PET-OMat-S (machine-learned potential) predicts that HfSiC₂ (Pmc2₁, orthorhombic) (remark: without LO-TO splitting) has a highest phonon wavenumber at q = 0 (without LO–TO splitting) of 833 1/cm.